Computed values

When Ga/Y co-substituted wurtzite AlN with cation-site fractions of 12.5% Ga and 12.5% Y (zero external stress, single Al<sub>36</sub>Ga<sub>6</sub>Y<sub>6</sub>N<sub>48</sub> SQS cell, concerted ferroelectric switching via layered hexagonal geometry) is calculated with r2SCAN+rVV10, the volume per cation site (at the transition state) is 21.50 Å³, the c/a ratio (at the transition state) is 1.280 and the calculated band gap (at the transition state) is 2.86 eV.
When AlN in the flat-layer P6_3/mmc-type hexagonal structure (planarity imposed), 25% of cation sites occupied by Dy (relaxed lattice parameters and positions (zero stress), one Al<sub>36</sub>Dy<sub>12</sub>N<sub>48</sub> SQS, no configurational averaging) is calculated with r2SCAN+rVV10, the volume per cation site is 23.18 Å³ and the c/a ratio is 1.300.
When wurtzite ZnO with La on 8.33% of the cation sites and compensating vacancies on 4.17% of the cation sites (stress-free, one quasi-random Zn42La4O48 cell, uniform polarization reversal through the layered hexagonal structure) is calculated with r2SCAN+rVV10, the volume per cation site (at the transition state) is 23.54 Å³, the c/a ratio (at the transition state) is 1.333 and the calculated band gap (at the transition state) is 1.41 eV.
When HfO<sub>2</sub> (polar orthorhombic, No. 29) doped with Al and W on 6.25% and 3.12% of the cation sites respectively (zero stress, single Hf<sub>29</sub>Al<sub>2</sub>WO<sub>64</sub> SQS, homogeneous polarization switching via the tetragonal phase) is calculated with r2SCAN+rVV10 (remark: the tetragonal structure is distorted), the volume per cation site (at the transition state) is 33.21 Å³ and the calculated band gap (at the transition state) is 3.17 eV.
We ran r2SCAN+rVV10 on polar Pca2₁ Hf<sub>0.5</sub>Zr<sub>0.5</sub>O<sub>2</sub> containing Sr on 3.12% of cation sites together with compensating O-site vacancies on 1.56% of O sites ((001) film, -3% biaxial strain, one Zr<sub>16</sub>Hf<sub>15</sub>SrO<sub>63</sub> SQS, lowest-barrier unconstrained switching path found, 32 f.u.) and found that its volume per cation site (at the transition state) is 32.53 Å³ and its calculated band gap (at the transition state) is 4.25 eV.
When Li/P co-substituted wurtzite AlN with cation-site fractions of 4.17% Li and 4.17% P (zero external stress, single Al<sub>44</sub>Li<sub>2</sub>P<sub>2</sub>N<sub>48</sub> SQS cell, concerted ferroelectric switching via layered hexagonal geometry) is calculated with r2SCAN+rVV10, the volume per cation site (at the transition state) is 19.40 Å³, the c/a ratio (at the transition state) is 1.289 and the calculated band gap (at the transition state) is 2.90 eV.
When polar orthorhombic (Pca21) HfO2 with Y on 9.38% of the cation sites and V on 9.38% of the cation sites (stress-free, one quasi-random Hf26Y3V3O64 cell, uniform polarization reversal with the polar and spacer layers swapping roles) is calculated with r2SCAN+rVV10 (remark: another path to the same state is lower), the volume per cation site (at the transition state) is 35.13 Å³ and the calculated band gap (at the transition state) is 2.46 eV.
We ran r2SCAN+rVV10 on cubic zinc-blende AlN with 8.33% of the cations substituted by Li and 8.33% by P (relaxed lattice parameters and positions (zero stress), one Al<sub>40</sub>Li<sub>4</sub>P<sub>4</sub>N<sub>48</sub> SQS, no configurational averaging) and found that its volume per cation site is 20.55 Å³.